DFT results

Q: What does PBE+D3(BJ) give for CrO3 (Ama2) (+2% uniaxial strain along [100]) (remark: doubtful)?
A: The hole mass (harmonic mean over directions) is 2.464 m_e.

Task: estimate the revTPSS result for B3NP2 (P3m1).
Answer: hole mass (harmonic mean over directions) 0.355 m_e

Q: What does r2SCAN+D3(BJ) give for ordered GaSe0.5S0.5 (P63mc) (biaxial ε∥ = -1.5%, (0001) plane)?
A: The hole mass (harmonic mean over directions) is 0.418 m_e, the energy relative to the unstrained cell is 5.067 meV/atom and the mean in-plane stress, positive in tension is -2.230 GPa.

Task: estimate the r²SCAN result for As3N5 (Imm2) (ε_biax = +2.4% in the (100) plane, all other strains zero).
Answer: hole mass (harmonic mean over directions) 1.428 m_e, energy relative to the unstrained cell 5.873 meV/atom and mean in-plane stress, positive in tension 3.662 GPa

Q: What does r²SCAN give for In3GaAl2N6 (Cm)?
A: The hole mass (harmonic mean over directions) is 0.460 m_e.

Task: estimate the GGA-PBE result for Ba4MgZnAs4 (I222) (remark: doubtful).
Answer: hole mass (harmonic mean over directions) 0.366 m_e

Task: estimate the vdW-DF-C09 result for HfZrO3S (Pmm2) (remark: doubtful).
Answer: hole mass (harmonic mean over directions) 1.062 m_e

Task: estimate the PBE+D3 result for RbAu2Br3 (Cmcm) (remark: doubtful).
Answer: hole mass (harmonic mean over directions) 0.943 m_e

Task: estimate the r²SCAN result for a two-dimensional structure of CdMnCl4 (remark: doubtful).
Answer: hole mass (harmonic mean over directions) 1.400 m_e

Task: estimate the LAK result for ordered PbZnS1.5Te0.5 (P3m1).
Answer: hole mass (harmonic mean over directions) 0.700 m_e

Q: What does GLLB-SC give for Al7Ga2P3As6 (Cm)?
A: The hole mass (harmonic mean over directions) is 0.286 m_e.

Task: estimate the optB88-vdW result for ordered Sr0.5Ca0.5HfO3 (I-42m) (remark: doubtful).
Answer: hole mass (harmonic mean over directions) 0.874 m_e

Q: What does GGA-PBE give for ScInN2 (P3m1) (remark: doubtful)?
A: The hole mass (harmonic mean over directions) is 0.586 m_e.

Task: estimate the rev-vdW-DF2 result for ordered W0.25Mo0.75Te2 (Pmm2) (biaxial ε∥ = +0.8%, (010) plane).
Answer: hole mass (harmonic mean over directions) 1.410 m_e, energy relative to the unstrained cell 1.419 meV/atom and mean in-plane stress, positive in tension 1.174 GPa

Q: What does r²SCAN give for YSc2InN4 (Pmm2)?
A: The hole mass (harmonic mean over directions) is 0.418 m_e.

Q: What does GGA-PBE give for ordered SnGe0.5Si1.5N4 (C2) (biaxial ε∥ = +1.6%, (001) plane) (remark: doubtful)?
A: The hole mass (harmonic mean over directions) is 1.918 m_e.